Calculated properties

PET-MAD-S 1.6 (machine-learned potential) predicts that Fr2NiF4 [I4/mmm] has a single-crystal elastic constant C44 of 5.56 GPa, a maximum phonon frequency at Γ (simulation cell) of 569.9 cm-1, an isotropic Poisson ratio (VRH) of 0.366, a longitudinal wave speed cL in a polycrystal of 2.311 km/s, a speed of sound (shear waves, polycrystal) of 1.062 km/s and a Debye temperature from elastic constants of 122.0 K.